Q: What does r²SCAN ΔSCF on r²SCAN+rVV10 geometries give for a surface Ir atom (bonded to H and 9 Ir, and to Ge of the adsorbate; 0.1 Å above the adsorbate-free surface's top heavy atom; one of 3 alike) beside reacted GeH4 (split into GeH (on Ir) and 3 × H (on Ir)) on bare Ir(111) (coverage 0.98 per nm²) (remark: its lab check passed, but had no case like this; other products may be lower)?
A: The Fermi-referenced Ir 4f7/2 XPS binding energy calibrated to a single measured peak is 60.49 eV, the XPS chemical shift of Ir 4f7/2 from the substrate component is -0.32 eV, the Ir 4f7/2 CLS in the initial-state approximation, relative to the substrate peak is -0.45 eV and the Ir 4f7/2 final-state shift vs. the substrate line is 0.13 eV.